crystal & case & functional & remark & result \\
\hline
amorphous oxide of In and Ga in the atomic ratio 2:1 & O atom (bonded to 2 In and 2 Ga at 1.89 to 2.56 Å), no defects, quench #7 & LAK on r2SCAN geometries & such values missed their lab check; a learned potential made the glass & C_Q(¹⁷O) -1.15 MHz \\
amorphous oxide of In and Zn in the atomic ratio 1:1 & O atom (bonded to 1 In and 2 Zn; 2.76 Å from the defect) at interstitial H (charge +1; as a hydroxyl; nearest metals Zn at 2.3 Å, Zn at 2.3 Å, Zn at 2.6 Å, Zn at 2.9 Å and In at 3.0 Å) & DFT (r2SCAN) & such values missed their lab check; a learned potential made the glass & C_Q(¹⁷O) 4.91 MHz; quadrupolar asymmetry 0.51 \\
amorphous oxide of Ga and Zn in the atomic ratio 5:1 & O atom (bonded to 3 Ga; 2.60 Å from the defect) at an O vacancy with one H 3.9 Å away (charge -1; as H on metal; the missing O was bonded to 2 Ga and 2 Zn; the metals nearest to the vacant site are Ga at 1.4 Å, Ga at 1.7 Å, Ga at 2.1 Å, Ga at 3.0 Å and Ga at 3.6 Å) & LAK on r2SCAN geometries & such values missed their lab check; a learned potential made the glass; metals trap two of the electrons; the sign means little, as η is near 1 & C_Q(¹⁷O) 4.50 MHz \\
amorphous mixed oxide of indium, gallium and zinc in the atomic proportions 2:1:3 & O atom (bonded to 2 In and 2 Zn; 3.37 Å from the defect) at an O vacancy holding two H (charge 0; as two H on metals; the missing O was bonded to 4 In; nearest metals In at 2.2 Å, In at 2.3 Å, In at 2.4 Å, In at 2.8 Å and Zn at 3.0 Å) & LAK on r2SCAN geometries & such values missed their lab check; a learned potential made the glass; the sign means little, as η is near 1 & C_Q(¹⁷O) 1.54 MHz \\
amorphous oxide of In and Ga in the atomic ratio 1:1 & O atom (bonded to 1 In and 2 Ga at 1.83 to 2.05 Å), no defects, quench #8 & LAK on r2SCAN geometries & such values missed their lab check; a learned potential made the glass & C_Q(¹⁷O) 4.14 MHz \\
amorphous oxide of In and Zn in the atomic ratio 5:1 & O atom (bonded to 3 In and 1 Zn; 3.85 Å from the defect) at interstitial H (charge -1; as H on metal; nearest metals In at 1.8 Å, In at 2.2 Å, In at 2.8 Å, In at 3.0 Å and In at 3.3 Å) & HSE06 on r2SCAN geometries & such values missed their lab check; a learned potential made the glass; the structure isn't a minimum in HSE06; usually not the lowest form at this charge & C_Q(¹⁷O) 1.75 MHz \\
amorphous mixed oxide of indium, gallium and zinc in the atomic proportions 10:1:1 & O atom (bonded to 3 In and 1 Ga at 1.94 to 2.29 Å), no defects, quench #5 & r2SCAN with semicore states & such values missed their lab check; a learned potential made the glass & C_Q(¹⁷O) 4.89 MHz \\
amorphous In-Ga-Zn oxide (In:Ga:Zn = 1:4:1) & O atom (bonded to 1 In, 1 Ga and 1 Zn at 1.83 to 2.05 Å), defect-free, quenched sample 8 & r2SCAN with semicore states & such values missed their lab check; a learned potential made the glass & C_Q(¹⁷O) 4.90 MHz \\
amorphous mixed oxide of indium, gallium and zinc in the atomic proportions 2:3:1 & O atom (bonded to 2 In and 2 Zn; 3.95 Å from the defect) at an O vacancy (charge 0; the missing O was bonded to 1 In, 2 Ga and 1 Zn; nearest metals In at 1.6 Å, Ga at 1.7 Å, Ga at 2.3 Å, Zn at 2.8 Å and Ga at 3.4 Å) & HSE06 on r2SCAN geometries & such values missed their lab check; a learned potential made the glass & C_Q(¹⁷O) 1.39 MHz \\
amorphous In-Ga oxide (In:Ga = 1:2) & O atom (bonded to 1 In and 2 Ga; 3.49 Å from the defect) at interstitial H (charge -1; as H on metal; nearest metals In at 1.8 Å, In at 2.0 Å, Ga at 2.7 Å, Ga at 2.9 Å and Ga at 3.0 Å) & LAK on r2SCAN geometries & such values missed their lab check; a learned potential made the glass; usually not the lowest form at this charge & C_Q(¹⁷O) -4.31 MHz \\
amorphous mixed oxide of indium, gallium and zinc in the atomic proportions 3:2:1 & O atom (bonded to 3 In and 1 Ga at 1.87 to 2.31 Å), no defects, quench #5 & r2SCAN with semicore states & such values missed their lab check; a learned potential made the glass; the sign means little, as η is near 1 & C_Q(¹⁷O) -1.93 MHz \\
amorphous mixed oxide of indium, gallium and zinc in the atomic proportions 1:1:2 & O atom (bonded to 1 In, 1 Ga and 1 Zn; 2.72 Å from the defect) at an O vacancy holding one H (charge -1; as H on metal; the missing O was bonded to 1 Ga and 2 Zn; nearest metals Zn at 1.6 Å, Ga at 1.7 Å, Zn at 2.1 Å, Zn at 3.2 Å and Ga at 3.3 Å) & LAK on r2SCAN geometries & such values missed their lab check; a learned potential made the glass; it may ionize in a larger cell; metals trap two of the electrons, and in HSE06 such forms are almost never as stable as charge +1 & C_Q(¹⁷O) 5.50 MHz \\
amorphous In-Zn oxide (In:Zn = 1:2) & O atom (bonded to 2 In and 2 Zn; 2.74 Å from the defect) at an O vacancy holding two H (charge 0; as two H on metals; the missing O was bonded to 2 In and 1 Zn; nearest metals Zn at 1.8 Å, In at 1.9 Å, In at 2.4 Å, In at 3.1 Å and Zn at 3.6 Å) & DFT (r2SCAN) & such values missed their lab check; a learned potential made the glass & C_Q(¹⁷O) -2.87 MHz; quadrupolar asymmetry 0.81 \\
amorphous In-Ga-Zn oxide (In:Ga:Zn = 2:1:2) & O atom (bonded to 2 Ga and 2 Zn; to 1 In, 1 Ga and 2 Zn without the defect; 2.49 Å from the defect) at an O vacancy (charge 0; the missing O was bonded to 2 Ga and 1 Zn; nearest metals Ga at 1.3 Å, Zn at 1.9 Å, Ga at 2.7 Å, Zn at 2.8 Å and In at 3.4 Å) & LAK on r2SCAN geometries & such values missed their lab check; a learned potential made the glass; includes a lasting rearrangement of the glass & C_Q(¹⁷O) 3.50 MHz \\
amorphous oxide of Ga and Zn in the atomic ratio 1:5 & O atom (bonded to 4 Zn; 3.75 Å from the defect) at interstitial H (charge -1; as a hydroxyl; nearest metals Zn at 2.3 Å, Zn at 2.3 Å, Zn at 2.4 Å, Zn at 2.4 Å and Zn at 2.5 Å) & HSE06 on r2SCAN geometries & such values missed their lab check; a learned potential made the glass; it may ionize in a larger cell; metals trap two of the electrons, and in HSE06 such forms are almost never as stable as charge +1; includes a lasting rearrangement of the glass; the sign means little, as η is near 1 & C_Q(¹⁷O) 1.20 MHz \\
non-crystalline Ga$_{2}$O$_{3}$ & O atom (bonded to 3 Ga; 2.93 Å from the defect) at an O vacancy holding two H (charge +2; as one H on metal and a hydroxyl; the missing O was bonded to 3 Ga; nearest metals Ga at 1.8 Å, Ga at 1.8 Å, Ga at 2.3 Å, Ga at 2.9 Å and Ga at 3.3 Å) & LAK on r2SCAN geometries & such values missed their lab check; a learned potential made the glass & C_Q(¹⁷O) 5.11 MHz \\
amorphous mixed oxide of indium, gallium and zinc in the atomic proportions 1:3:6 & O atom (bonded to 1 Ga and 3 Zn; 2.79 Å from the defect) at an O vacancy holding one H (charge -1; as H on metal; the missing O was bonded to 1 In, 1 Ga and 2 Zn; nearest metals Zn at 1.9 Å, Zn at 2.0 Å, Ga at 2.0 Å, In at 2.2 Å and Zn at 2.8 Å) & HSE06 on r2SCAN geometries & such values missed their lab check; a learned potential made the glass; it may ionize in a larger cell; metals trap two of the electrons, and in HSE06 such forms are almost never as stable as charge +1 & C_Q(¹⁷O) 3.34 MHz \\
amorphous mixed oxide of indium, gallium and zinc in the atomic proportions 1:2:1 & O atom (bonded to 2 In and 1 Ga; 3.48 Å from the defect) at interstitial H (charge -1; as H on metal; nearest metals Zn at 1.6 Å, Zn at 1.8 Å, Zn at 2.9 Å, In at 3.3 Å and Ga at 3.5 Å) & LAK on r2SCAN geometries & such values missed their lab check; a learned potential made the glass; usually not the lowest form at this charge; includes a lasting rearrangement of the glass & C_Q(¹⁷O) 4.98 MHz \\
amorphous In-Ga-Zn oxide (In:Ga:Zn = 4:1:1) & O atom (bonded to 1 In, 1 Ga and 1 Zn; 2.66 Å from the defect) at an O vacancy (charge +2; the missing O was bonded to 2 In and 1 Zn; nearest metals In at 2.3 Å, Zn at 2.4 Å, In at 2.6 Å, Zn at 2.9 Å and In at 3.1 Å) & HSE06 on r2SCAN geometries & such values missed their lab check; a learned potential made the glass & C_Q(¹⁷O) 5.34 MHz \\
amorphous oxide of In and Ga in the atomic ratio 1:5 & O atom (bonded to 2 Ga; to 1 In and 2 Ga without the defect; 1.42 Å from the defect) at an O vacancy (charge +2; the missing O was bonded to 3 Ga; nearest metals Ga at 1.9 Å, Ga at 2.2 Å, Ga at 2.8 Å, Ga at 3.0 Å and Ga at 3.3 Å) & HSE06 on r2SCAN geometries & such values missed their lab check; a learned potential made the glass; includes a lasting rearrangement of the glass & C_Q(¹⁷O) 4.47 MHz \\
amorphous mixed oxide of indium, gallium and zinc in the atomic proportions 3:1:1 & O atom (bonded to 3 In; 3.83 Å from the defect) at an O vacancy (charge 0; the missing O was bonded to 4 In; nearest metals In at 1.8 Å, In at 1.9 Å, In at 2.3 Å, In at 2.8 Å and Zn at 3.8 Å) & DFT (r2SCAN) & such values missed their lab check; a learned potential made the glass; the structure isn't a minimum in HSE06; includes a lasting rearrangement of the glass & C_Q(¹⁷O) 5.17 MHz; quadrupolar asymmetry 0.59 \\
amorphous mixed oxide of indium, gallium and zinc in the atomic proportions 5:1:3 & O atom (bonded to 3 In and 1 Zn; 2.75 Å from the defect) (the higher in coupling of 2 such) at an O vacancy with one H 2.5 Å away (charge -1; as H on metal; the missing O was bonded to 2 In, 1 Ga and 1 Zn; the metals nearest to the vacant site are In at 1.8 Å, In at 1.9 Å, In at 2.7 Å, In at 3.3 Å and Ga at 3.6 Å) & LAK on r2SCAN geometries & such values missed their lab check; a learned potential made the glass; it may ionize in a larger cell; metals trap two of the electrons, and in HSE06 such forms are almost never as stable as charge +1 & C_Q(¹⁷O) 1.59 MHz \\
amorphous oxide of Ga and Zn in the atomic ratio 2:1 & O atom (bonded to 2 Ga and 1 Zn; 2.81 Å from the defect) at an O vacancy holding one H (charge -1; as H on metal; the missing O was bonded to 2 Ga and 1 Zn; nearest metals Ga at 1.8 Å, Ga at 1.9 Å, Ga at 3.1 Å, Ga at 3.1 Å and Zn at 3.3 Å) & HSE06 on r2SCAN geometries & such values missed their lab check; a learned potential made the glass; metals trap two of the electrons & C_Q(¹⁷O) 4.57 MHz \\
amorphous oxide of In and Zn in the atomic ratio 1:3 & O atom (bonded to 5 Zn; 3.91 Å from the defect) at interstitial H (charge -1; as a hydroxyl; nearest metals Zn at 2.3 Å, Zn at 2.5 Å, Zn at 2.7 Å, In at 2.7 Å and In at 2.7 Å) & DFT (r2SCAN) & such values missed their lab check; a learned potential made the glass; it may ionize in a larger cell; metals trap two of the electrons, and in HSE06 such forms are almost never as stable as charge +1 & C_Q(¹⁷O) 2.79 MHz; quadrupolar asymmetry 0.35 \\